First-principles data

| Compound | Space group | Theory | Result |
|---|---|---|---|
| Cu(IO3)2 | P21 | r2SCAN+U with independent particles and r2SCAN+U's gap, at 589 nm | refractive-index anisotropy Δn at 589 nm (when below the direct energy gap) 0.335; refractive index n at 589 nm (below the direct band gap) 2.34 |
| Pb5Pd6Ba3 | Immm, no. 71 | Eliashberg theory (on r2SCAN's linear response, with PBEsol's spin-orbit correction) | γ (r2SCAN, with SOC correction if any) 23.85 mJ/(mol K²); superconducting transition temperature from anisotropic Eliashberg theory in r2SCAN, including any correction for spin-orbit coupling 0.6 K; electron-phonon coupling parameter λ_el-ph 0.54; superconducting transition temperature from isotropic Eliashberg theory 0.6 K; r2SCAN London penetration depth λ_L in the clean limit, including any SOC correction 91 nm; r2SCAN superconducting coherence length in the clean limit, including any spin-orbit correction 543 nm |